Q: What does HSE06 give for B substituting for Sn in Ca2SnO4 (space group Pbam) (1 in 4) (remark: doubtful: it includes the strain energy of another functional's geometry)?
A: The substitution energy is 1.40 eV.

Task: estimate the PBEsol result for Cd$_{2}$Se$_{3}$Zn (space group Cmc2$_{1}$).
Answer: V/N 26.0 A^3/atom

Task: estimate the r2SCAN result for Sc2CoSi2 (space group P4/mbm).
Answer: heat of formation -0.73 eV per atom

Task: estimate the PBEsol0 result for stannite CdCu$_{2}$Se$_{4}$Sn.
Answer: calculated gap between the highest occupied and lowest unoccupied levels 1.073 eV

Q: What does HSE06 give for a (100)-oriented surface of CdHg$_{2}$SSe$_{2}$ (space group Cmc2$_{1}$) (19.2-Å-thick slab)?
A: The calculated E$_{g}$ is 1.19 eV.

Task: estimate the PBEsol result for a Ni dopant on a Ru site in Co$_{6}$Ru (space group R$\bar{3}$m) (doped with 14.3% nickel).
Answer: a 2.496 Å, unit-cell parameter c 42.26 Å, average distance from the dopant site to its 12 nearest neighbors 2.505 Å and relative change in volume per atom -0.754 %

Task: estimate the M08-SO result for Al$_{6}$As$_{3}$GaP$_{4}$ (space group R3m).
Answer: calculated maximum gap around the Fermi energy 3.983 eV and calculated gap between the highest occupied and lowest unoccupied levels 3.983 eV

Task: estimate the PBEsol result for a neutral Ni vacancy (next to 4 Fe, 4 Ni and 4 Pt) in Fe2Pt2PdNi3 (space group P4mm) (32-atom cell).
Answer: mean outward relaxation of the nearest neighbours around the defect -0.022 Å and maximum change in position of a host atom 0.047 Å

Task: estimate the vdW-DF result for Al$_{3}$IrNiPdZr$_{3}$ (space group P$\bar{6}$) (remark: doubtful: it includes the strain energy of another functional's geometry).
Answer: heat of formation -0.79 eV per atom

Task: estimate the N12 result for SrMgZn (space group P4/nmm) (remark: doubtful: it includes the strain energy of another functional's geometry).
Answer: heat of formation -0.07 eV per atom

Q: What does PBEsol give for N$_{2}$TaW (space group Cmc2$_{1}$)?
A: The heat of formation is -0.82 eV per atom.

Q: What does PET-OMat-S (machine-learned potential) give for a Pd dopant on an Ag site (site 2 of 2) in AgO$_{2}$Pt (space group P2/m) (1 of 6 replaced)?
A: The substitution energy is 0.65 eV.

Q: What does sX-LDA give for the (100) surface of Ga5PSb4 (space group Imm2) (4.2 Å film)?
A: The calculated lowest direct band-gap energy E$_{dir}$ is 1.682 eV.

Task: estimate the BLYP result for a neutral Sb-on-P antisite (site 3 of 3) in ordered Ga$_{0.5}$Al$_{0.5}$P$_{0.5}$Sb$_{0.5}$ (space group Pm) (24-site supercell, all Δμ = 0 relative to the elemental phases) (remark: doubtful: it includes the strain energy of another functional's geometry).
Answer: ΔE$_{f}$ 1.56 eV

Task: estimate the r2SCAN result for As$_{2}$Ba$_{3}$In$_{2}$P$_{2}$ (space group Cm).
Answer: crystal density 5.077 g/cm³, mean nearest-neighbour (NN) spacing 2.796 Å, a 14.94 Å, length of lattice vector b 4.432 Å, unit-cell parameter c 10.20 Å and angle β between the conventional lattice vectors a and c 124.2 °

Q: What does HSE06 give for the (11-20) surface of Zr4GaSnC2 (space group P-6m2) (6.6 Å film)?
A: The calculated E$_{g}$ is 0.00 eV.

Q: What does r2SCAN give for a neutral missing C atom (next to 4 Nb and 2 Ta) in C$_{4}$Nb$_{2}$TaTi (space group P4/mmm) (32-site supercell, all Δμ = 0 relative to the elemental phases) (remark: doubtful)?
A: The ΔE$_{f}$ is 0.37 eV.

Task: estimate the r2SCAN result for Ge substituting for Al in Sr2FeAlO6 (space group P4/mmm) (1 in 4).
Answer: highest spin moment of any atom 2.901 μ_B

Q: What does PBEsol give for a (11$\bar{2}$0)-oriented surface of DyNaSe$_{2}$ (space group R$\bar{3}$m) (4.1-Å-thick slab) (remark: doubtful: the gap is so narrow that the bands may be crossed or inverted)?
A: The calculated E$_{g}$ is 0.04 eV.

Q: What does DD-RSH-CAM give for a neutral missing B atom (site 2 of 2) in B$_{3}$Ca$_{4}$LuO$_{10}$ (space group Cm) (supercell of 36 atoms)?
A: The calculated gap between the highest occupied and lowest unoccupied levels is 4.664 eV, the total spin moment m$_{s}$ of the cell is 1 μ_B and the highest spin moment of any atom is 0.790 μ_B.

Q: What does AM05 give for HI$_{2}$K (space group I4/mcm)?
A: The bulk elastic modulus is 8 GPa.

Q: What does r2SCAN give for Fe2P-type GePd$_{2}$?
A: The crystal density is 10.52 g/cm³, the mean nearest-neighbour (NN) spacing is 2.533 Å, the a is 6.708 Å, the unit-cell parameter c is 3.470 Å and the average distance from Pd to its 10 nearest neighbors is 2.758 Å.
Experimentally, it has a density of 10.69 g/cm³ (Fe2P type, X-ray density) and a = 6.673, c = 3.386 Å (Fe2P type).

Task: estimate the r2SCAN result for CoH$_{6}$K$_{2}$Mg (space group P$\bar{3}$m1).
Answer: heat of formation -0.27 eV per atom

Task: estimate the r2SCAN result for CoCuGe$_{4}$La$_{2}$ (space group Pm).
Answer: calculated E$_{g}$ 0.00 eV

Q: What does PET-OMat-S (machine-learned potential) give for Fe3Ni2Cu (space group C2)?
A: The V/N is 11.4 A^3/atom.

Q: What does r2SCAN give for a (110)-oriented surface of CuMgZr$_{4}$ (space group P4/mmm) (8.8-Å-thick slab)?
A: The work function Φ is 3.53 eV.

Q: What does r2SCAN give for Zn substituting for Cu in CuAlCl4 (space group I-4) (12.5% Zn)?
A: The total spin moment m$_{s}$ of the cell is 1 μ_B and the highest spin moment of any atom is 0.441 μ_B.

Q: What does HSE06 give for a (11$\bar{2}$0)-oriented surface of MgN$_{2}$V (space group R$\bar{3}$m) (5.8-Å-thick slab)?
A: The highest spin moment of any atom is 0.963 μ_B.

Task: estimate the HSE06 result for the (11-20) surface of CdZn4Se2Te3 (space group R3m) (6.3 Å film).
Answer: mean nearest-neighbour (NN) spacing 2.537 Å, distance between the top and bottom atomic planes of the slab 5.087 Å and minimum nearest-neighbour distance 2.399 Å

Q: What does PBEsol give for a (101)-oriented surface of GaPtSi (space group P4/nmm) (10.1-Å-thick slab) (remark: doubtful)?
A: The N(E) within ~0.2 eV of E$_{F}$ is 0.465 states/eV per atom.

Q: What does WC give for Sr8Pd5Au (space group I-4)?
A: The N(E) within ~0.4 eV of E$_{F}$ is 0.446 states/eV per atom.

Task: estimate the MACE-MPA-0 (machine-learned potential) result for a (110)-oriented surface of Br$_{6}$Cs$_{2}$Ta (space group Fm$\bar{3}$m) (7.5-Å-thick slab).
Answer: specific surface energy 0.08 J/m2